Calculations on a Ga atom (bonded to 4 O; 3.25 Å from the defect) at interstitial H (charge -1; as a hydroxyl; nearest metals Zn at 2.4 Å, Zn at 2.4 Å, Zn at 2.4 Å, Ga at 2.9 Å and Zn at 2.9 Å) in a-GaZnO (Ga:Zn = 1:5) with r²SCAN (remark: not checked against measurements; a learned potential made the glass; metals trap two of the electrons, and in HSE06 such forms are almost never as stable as charge +1; without the cell's charged background, about 0.2 eV higher per unit of positive charge; with the core hole its sign may differ) yield an initial-state Ga 1s core-level binding energy shift relative to the Ga average in the defect-free film of 0.11 eV and a Ga 1s binding energy shift without final-state effects, relative to the same atom in the absence of the defect of 0.08 eV.
With r²SCAN, we obtain for a Ga atom (bonded to 5 O; 3.51 Å from the defect) at an O vacancy (charge 0; the missing O was bonded to 1 In, 1 Ga and 2 Zn; nearest metals Zn at 2.1 Å, Ga at 2.2 Å, In at 2.3 Å, Zn at 2.4 Å and Zn at 3.0 Å) in reduced-density amorphous InGaZnO4 (ρ = 4.75 g cm⁻³) (remark: not checked against measurements; a learned potential made the glass; with the core hole its sign may differ) an initial-state Ga 1s core-level binding energy shift relative to the Ga average in the defect-free film of -0.10 eV and a Ga 1s binding energy shift without final-state effects, relative to the same atom in the absence of the defect of 0.01 eV.
Calculations on a Ga atom (bonded to 4 O; 3.41 Å from the defect) at interstitial H (charge -1; as H on metal; nearest metals Zn at 1.7 Å, Zn at 1.7 Å, Ga at 2.8 Å, Ga at 3.0 Å and Ga at 3.4 Å) in amorphous In-Ga-Zn oxide (In:Ga:Zn = 1:3:2) with r²SCAN (remark: not checked against measurements; a learned potential made the glass; usually not the lowest form at this charge; without the cell's charged background, about 0.2 eV higher per unit of positive charge; with the core hole its sign may differ) yield an initial-state Ga 1s core-level binding energy shift relative to the Ga average in the defect-free film of 0.15 eV and a Ga 1s binding energy shift without final-state effects, relative to the same atom in the absence of the defect of 0.01 eV.
With r²SCAN, we obtain for a Ga atom (bonded to 4 O; to 5 O without the defect; 3.79 Å from the defect) at interstitial H (charge -1; as H on metal; nearest metals Ga at 1.8 Å, In at 1.9 Å, Ga at 2.8 Å, In at 3.1 Å and In at 3.3 Å) in amorphous In-Ga-Zn oxide (In:Ga:Zn = 2:2:1) (remark: not checked against measurements; a learned potential made the glass; usually not the lowest form at this charge; without the cell's charged background, about 0.2 eV higher per unit of positive charge; with the core hole its sign may differ) an initial-state Ga 1s core-level binding energy shift relative to the Ga average in the defect-free film of -0.02 eV and a Ga 1s binding energy shift without final-state effects, relative to the same atom in the absence of the defect of 0.02 eV.
Calculations on a Ga atom (bonded to 4 O; 3.16 Å from the defect) at interstitial H (charge -1; as H on metal; nearest metals Zn at 1.6 Å, Zn at 1.9 Å, Zn at 2.8 Å, Zn at 3.0 Å and In at 3.1 Å) in amorphous multicomponent oxide with In, Ga and Zn cations in a mole ratio of 2:1:3 with r²SCAN (remark: not checked against measurements; a learned potential made the glass; the structure isn't a minimum in HSE06; usually not the lowest form at this charge; without the cell's charged background, about 0.2 eV higher per unit of positive charge; with the core hole its sign may differ) yield an initial-state Ga 1s core-level binding energy shift relative to the Ga average in the defect-free film of 0.08 eV and a Ga 1s binding energy shift without final-state effects, relative to the same atom in the absence of the defect of 0.00 eV.
With r²SCAN, we obtain for a Ga atom (bonded to 5 O; 3.88 Å from the defect) at an O vacancy (charge +2; the missing O was bonded to 3 Ga; nearest metals Ga at 2.2 Å, Ga at 2.4 Å, Ga at 2.7 Å, Ga at 3.4 Å and Ga at 3.5 Å) in amorphous Ga2O3 (remark: not checked against measurements; a learned potential made the glass; without the cell's charged background, about 0.2 eV higher per unit of positive charge; with the core hole its sign may differ) an initial-state Ga 1s core-level binding energy shift relative to the Ga average in the defect-free film of 0.25 eV and a Ga 1s binding energy shift without final-state effects, relative to the same atom in the absence of the defect of 0.00 eV.
Calculations on a Ga atom (bonded to 4 O; 3.83 Å from the defect) at interstitial H (charge -1; as H on metal; nearest metals In at 1.9 Å, In at 2.3 Å, In at 2.7 Å, In at 3.2 Å and Ga at 3.4 Å) in amorphous In-Ga oxide (In:Ga = 1:1) with r²SCAN (remark: not checked against measurements; a learned potential made the glass; usually not the lowest form at this charge; without the cell's charged background, about 0.2 eV higher per unit of positive charge; with the core hole its sign may differ) yield an initial-state Ga 1s core-level binding energy shift relative to the Ga average in the defect-free film of 0.13 eV and a Ga 1s binding energy shift without final-state effects, relative to the same atom in the absence of the defect of -0.06 eV.
With r²SCAN, we obtain for a Ga atom (neighbours O at 1.89, 1.96, 1.98 and 2.08 Å; H at 1.63 Å; nearest metal Ga at 2.96 Å; 1.63 Å from the defect) at an O vacancy holding one H (charge -1; as H on metal; the missing O was bonded to 1 Ga and 3 Zn; nearest metals Zn at 1.5 Å, Zn at 1.6 Å, Zn at 1.8 Å, Zn at 2.0 Å and Zn at 3.3 Å) in a-GaZnO (Ga:Zn = 1:2) (remark: not checked against measurements; a learned potential made the glass; metals trap two of the electrons, and in HSE06 such forms are almost never as stable as charge +1; without the cell's charged background, about 0.2 eV higher per unit of positive charge; with the core hole its sign may differ) an initial-state Ga 1s core-level binding energy shift relative to the Ga average in the defect-free film of 0.23 eV and a Ga 1s binding energy shift without final-state effects, relative to the same atom in the absence of the defect of 0.09 eV.
Calculations on a Ga atom (bonded to 4 O; 2.62 Å from the defect) at interstitial H (charge -1; as a hydroxyl; nearest metals Ga at 2.4 Å, Ga at 2.6 Å, Ga at 2.6 Å, Ga at 2.8 Å and Zn at 2.8 Å) in a-GaZnO (Ga:Zn = 5:1) with r²SCAN (remark: not checked against measurements; a learned potential made the glass; it may ionize in a larger cell; metals trap two of the electrons, and in HSE06 such forms are almost never as stable as charge +1; includes a lasting rearrangement of the glass; without the cell's charged background, about 0.2 eV higher per unit of positive charge; with the core hole its sign may differ) yield an initial-state Ga 1s core-level binding energy shift relative to the Ga average in the defect-free film of -0.26 eV and a Ga 1s binding energy shift without final-state effects, relative to the same atom in the absence of the defect of -0.41 eV.
Calculations on a Ga atom (bonded to 5 O; 3.87 Å from the defect) at an O vacancy holding one H (charge -1; as H on metal; the missing O was bonded to 3 In and 1 Ga; nearest metals In at 1.6 Å, In at 1.7 Å, In at 2.5 Å, In at 3.3 Å and In at 3.4 Å) in amorphous multicomponent oxide with In, Ga and Zn cations in a mole ratio of 4:1:1 with r²SCAN (remark: not checked against measurements; a learned potential made the glass; it may ionize in a larger cell; metals trap two of the electrons, and in HSE06 such forms are almost never as stable as charge +1; without the cell's charged background, about 0.2 eV higher per unit of positive charge; with the core hole its sign may differ) yield an initial-state Ga 1s core-level binding energy shift relative to the Ga average in the defect-free film of -0.28 eV and a Ga 1s binding energy shift without final-state effects, relative to the same atom in the absence of the defect of -0.20 eV.
Calculations on a Ga atom (bonded to 4 O; to 5 O without the defect; 2.62 Å from the defect) at an O vacancy holding one H (charge -1; as H on metal; the missing O was bonded to 3 Ga; nearest metals In at 1.6 Å, Zn at 1.7 Å, In at 2.6 Å, Ga at 2.7 Å and Zn at 3.9 Å) in amorphous multicomponent oxide with In, Ga and Zn cations in a mole ratio of 1:2:1 with r²SCAN (remark: not checked against measurements; a learned potential made the glass; metals trap two of the electrons, and in HSE06 such forms are almost never as stable as charge +1; without the cell's charged background, about 0.2 eV higher per unit of positive charge; with the core hole its sign may differ) yield an initial-state Ga 1s core-level binding energy shift relative to the Ga average in the defect-free film of -0.42 eV and a Ga 1s binding energy shift without final-state effects, relative to the same atom in the absence of the defect of -0.12 eV.
Calculations on a Ga atom (bonded to 4 O; 3.21 Å from the defect) at an O vacancy holding one H (charge -1; as H on metal; the missing O was bonded to 2 Ga and 2 Zn; nearest metals Ga at 1.1 Å, Ga at 1.7 Å, Zn at 2.5 Å, Ga at 3.2 Å and Zn at 3.4 Å) in a-GaZnO (Ga:Zn = 2:1) with r²SCAN (remark: not checked against measurements; a learned potential made the glass; metals trap two of the electrons, and in HSE06 such forms are almost never as stable as charge +1; includes a lasting rearrangement of the glass; without the cell's charged background, about 0.2 eV higher per unit of positive charge; with the core hole its sign may differ) yield an initial-state Ga 1s core-level binding energy shift relative to the Ga average in the defect-free film of -0.16 eV and a Ga 1s binding energy shift without final-state effects, relative to the same atom in the absence of the defect of 0.09 eV.
With r²SCAN, we obtain for a Ga atom (bonded to 4 O; 3.65 Å from the defect) at an O vacancy holding two H (charge +2; as one H on metal and a hydroxyl; the missing O was bonded to 2 In, 1 Ga and 1 Zn; nearest metals Ga at 1.9 Å, Zn at 2.4 Å, In at 2.7 Å, In at 3.0 Å and In at 3.7 Å) in amorphous multicomponent oxide with In, Ga and Zn cations in a mole ratio of 3:2:1 (remark: not checked against measurements; a learned potential made the glass; without the cell's charged background, about 0.2 eV higher per unit of positive charge; with the core hole its sign may differ) an initial-state Ga 1s core-level binding energy shift relative to the Ga average in the defect-free film of -0.03 eV and a Ga 1s binding energy shift without final-state effects, relative to the same atom in the absence of the defect of 0.08 eV.
With r²SCAN, we obtain for a Ga atom (bonded to 5 O; 3.13 Å from the defect) at interstitial H (charge +1; as a hydroxyl; nearest metals Zn at 2.5 Å, Zn at 2.5 Å, Zn at 2.5 Å, In at 2.6 Å and Zn at 3.1 Å) in amorphous multicomponent oxide with In, Ga and Zn cations in a mole ratio of 1:3:6 (remark: not checked against measurements; a learned potential made the glass; without the cell's charged background, about 0.2 eV higher per unit of positive charge; with the core hole its sign may differ) an initial-state Ga 1s core-level binding energy shift relative to the Ga average in the defect-free film of 0.14 eV and a Ga 1s binding energy shift without final-state effects, relative to the same atom in the absence of the defect of 0.15 eV.
Calculations on a Ga atom (bonded to 5 O; 3.97 Å from the defect) at an O vacancy holding one H (charge -1; as H on metal; the missing O was bonded to 3 Ga; nearest metals Ga at 1.6 Å, In at 1.8 Å, Ga at 2.1 Å, Ga at 3.1 Å and Ga at 3.4 Å) in a-InGaO (In:Ga = 1:5) with r²SCAN (remark: not checked against measurements; a learned potential made the glass; metals trap two of the electrons, and in HSE06 such forms are almost never as stable as charge +1; without the cell's charged background, about 0.2 eV higher per unit of positive charge; with the core hole its sign may differ) yield an initial-state Ga 1s core-level binding energy shift relative to the Ga average in the defect-free film of 0.08 eV and a Ga 1s binding energy shift without final-state effects, relative to the same atom in the absence of the defect of -0.18 eV.
With r²SCAN, we obtain for a Ga atom (with a share of the trapped electrons; neighbours O at 1.87, 1.87 and 1.97 Å; nearest metal Zn at 2.55 Å; 1.53 Å from the defect) at an O vacancy (charge 0; the missing O was bonded to 1 In, 1 Ga and 1 Zn; nearest metals Ga at 1.5 Å, Zn at 1.6 Å, In at 2.2 Å, Zn at 3.3 Å and Zn at 3.4 Å) in amorphous In-Ga-Zn oxide (In:Ga:Zn = 2:1:2) (remark: not checked against measurements; a learned potential made the glass; with the core hole its sign may differ) an initial-state Ga 1s core-level binding energy shift relative to the Ga average in the defect-free film of 0.22 eV and a Ga 1s binding energy shift without final-state effects, relative to the same atom in the absence of the defect of 0.33 eV.
With r²SCAN, we obtain for a Ga atom (bonded to 5 O; 3.43 Å from the defect) at an O vacancy (charge 0; the missing O was bonded to 3 In and 1 Zn; nearest metals In at 1.9 Å, In at 2.2 Å, Zn at 2.3 Å, In at 2.3 Å and Zn at 3.2 Å) in amorphous multicomponent oxide with In, Ga and Zn cations in a mole ratio of 4:2:3 (remark: not checked against measurements; a learned potential made the glass; it may ionize in a larger cell; with the core hole its sign may differ) an initial-state Ga 1s core-level binding energy shift relative to the Ga average in the defect-free film of 0.36 eV and a Ga 1s binding energy shift without final-state effects, relative to the same atom in the absence of the defect of 0.19 eV.
Calculations on a Ga atom (bonded to 4 O; 3.41 Å from the defect) at an O vacancy holding two H (charge +2; as one H on metal and a hydroxyl; the missing O was bonded to 1 In and 3 Zn; nearest metals In at 2.0 Å, Zn at 2.1 Å, Zn at 2.3 Å, Zn at 2.8 Å and Zn at 3.1 Å) in amorphous In-Ga-Zn oxide (In:Ga:Zn = 3:1:1) with r²SCAN (remark: not checked against measurements; a learned potential made the glass; without the cell's charged background, about 0.2 eV higher per unit of positive charge; with the core hole its sign may differ) yield an initial-state Ga 1s core-level binding energy shift relative to the Ga average in the defect-free film of 0.08 eV and a Ga 1s binding energy shift without final-state effects, relative to the same atom in the absence of the defect of -0.04 eV.
Calculations on a Ga atom (neighbours O at 1.90, 1.91, 1.97 and 2.02 Å; H at 1.72 Å; nearest metal Ga at 3.11 Å; 1.72 Å from the defect) at an O vacancy holding one H (charge +1; as H on metal; the missing O was bonded to 1 In and 2 Ga; nearest metals Ga at 2.1 Å, Ga at 2.5 Å, In at 3.1 Å, Ga at 3.2 Å and Ga at 3.6 Å) in a-InGaO (In:Ga = 2:1) with r²SCAN (remark: not checked against measurements; a learned potential made the glass; without the cell's charged background, about 0.2 eV higher per unit of positive charge; with the core hole its sign may differ) yield an initial-state Ga 1s core-level binding energy shift relative to the Ga average in the defect-free film of 0.22 eV and a Ga 1s binding energy shift without final-state effects, relative to the same atom in the absence of the defect of 0.56 eV.
With r²SCAN, we obtain for a Ga atom (bonded to 4 O; to 5 O without the defect; 1.75 Å from the defect) at an O vacancy (charge 0; the missing O was bonded to 2 In and 2 Ga; nearest metals Ga at 1.8 Å, In at 1.8 Å, Ga at 2.2 Å, In at 2.8 Å and Ga at 3.5 Å) in amorphous In-Ga oxide (In:Ga = 1:2) (remark: not checked against measurements; a learned potential made the glass; includes a lasting rearrangement of the glass; with the core hole its sign may differ) an initial-state Ga 1s core-level binding energy shift relative to the Ga average in the defect-free film of 0.16 eV and a Ga 1s binding energy shift without final-state effects, relative to the same atom in the absence of the defect of 0.03 eV.
Calculations on a Ga atom (bonded to 4 O; 2.84 Å from the defect) at interstitial H (charge -1; as a hydroxyl; nearest metals Ga at 2.4 Å, Zn at 2.5 Å, Zn at 2.6 Å, Ga at 2.8 Å and Ga at 3.0 Å) in amorphous multicomponent oxide with In, Ga and Zn cations in a mole ratio of 1:1:4 with r²SCAN (remark: not checked against measurements; a learned potential made the glass; it may ionize in a larger cell; metals trap two of the electrons, and in HSE06 such forms are almost never as stable as charge +1; without the cell's charged background, about 0.2 eV higher per unit of positive charge; with the core hole its sign may differ) yield an initial-state Ga 1s core-level binding energy shift relative to the Ga average in the defect-free film of 0.25 eV and a Ga 1s binding energy shift without final-state effects, relative to the same atom in the absence of the defect of 0.17 eV.
With r²SCAN, we obtain for a Ga atom (bonded to 4 O; to 5 O without the defect; 3.55 Å from the defect) at an O vacancy holding two H (charge +2; as one H on metal and a hydroxyl; the missing O was bonded to 2 Ga and 1 Zn; nearest metals Ga at 1.8 Å, Ga at 1.9 Å, Zn at 2.1 Å, Ga at 2.5 Å and Ga at 3.7 Å) in amorphous multicomponent oxide with In, Ga and Zn cations in a mole ratio of 2:1:1 (remark: not checked against measurements; a learned potential made the glass; without the cell's charged background, about 0.2 eV higher per unit of positive charge; with the core hole its sign may differ) an initial-state Ga 1s core-level binding energy shift relative to the Ga average in the defect-free film of -0.27 eV and a Ga 1s binding energy shift without final-state effects, relative to the same atom in the absence of the defect of 0.19 eV.
With r²SCAN, we obtain for a Ga atom (bonded to 4 O; 2.53 Å from the defect) at interstitial H (charge -1; as H on metal; nearest metals Zn at 1.7 Å, Zn at 1.7 Å, Ga at 2.5 Å, Zn at 3.0 Å and Ga at 3.2 Å) in amorphous In-Ga-Zn oxide (In:Ga:Zn = 1:1:2) (remark: not checked against measurements; a learned potential made the glass; usually not the lowest form at this charge; without the cell's charged background, about 0.2 eV higher per unit of positive charge; with the core hole its sign may differ) an initial-state Ga 1s core-level binding energy shift relative to the Ga average in the defect-free film of 0.20 eV and a Ga 1s binding energy shift without final-state effects, relative to the same atom in the absence of the defect of -0.14 eV.
Calculations on a Ga atom (bonded to 4 O; 3.95 Å from the defect) at an O vacancy (charge +2; the missing O was bonded to 3 In; nearest metals In at 2.1 Å, In at 2.2 Å, In at 2.6 Å, In at 2.7 Å and Zn at 3.6 Å) in amorphous multicomponent oxide with In, Ga and Zn cations in a mole ratio of 3:1:2 with r²SCAN (remark: not checked against measurements; a learned potential made the glass; without the cell's charged background, about 0.2 eV higher per unit of positive charge; with the core hole its sign may differ) yield an initial-state Ga 1s core-level binding energy shift relative to the Ga average in the defect-free film of 0.06 eV and a Ga 1s binding energy shift without final-state effects, relative to the same atom in the absence of the defect of 0.12 eV.